Computed values

| formula | system | functional | remark | result |
|---|---|---|---|---|
| baddeleyite-type hafnium oxide | C-for-O substitution (C_O), charge +1, spin 1/2, on the O site with 3 Hf at a mean 2.08 Å, about C1 symmetry, nucleus: O with 3 Hf at 2.05 to 2.13 Å, 2.72 Å from the atom with the most spin | r²SCAN on HSE06 geometries | the sign means little, as η is near 1 | e²qQ/h for ¹⁷O -0.59 MHz |
| alpha-quartz silica | defect pair of a P-for-Si substitution and H at an interstitial site (P_Si–Hᵢ), charge -1, spin 1/2, about C1 symmetry, nucleus: O with 1 Si at 1.59 Å and 1 P at 1.73 Å, 1.73 Å from the atom with the most spin | r²SCAN on HSE06 geometries | this charge is never the stable one | e²qQ/h for ¹⁷O -5.29 MHz; net unpaired spin inside the atomic Voronoi polyhedron 0.092 electrons |